DFT results

Within r2SCAN molecular dynamics, the recoil ejection of Ag from the surface of pristine Ag(100) (outermost silver atom, bonded to 8 Ag neighbors in the surface, launched outward along the normal with 3.781 eV, 1.33 nm² surface cell at 0 K, one trajectory) is found to have a height gained by the silver atom after 22.18 fs of 0.57 Å, a height gained by the silver atom after 40.82 fs of 1.01 Å, a height gained by the silver atom after 65.33 fs of 1.55 Å, a height gained by the silver atom after 93.27 fs of 2.08 Å, a height gained by the silver atom after 120.41 fs of 2.52 Å and a height gained by the silver atom after 156.38 fs of 3.01 Å.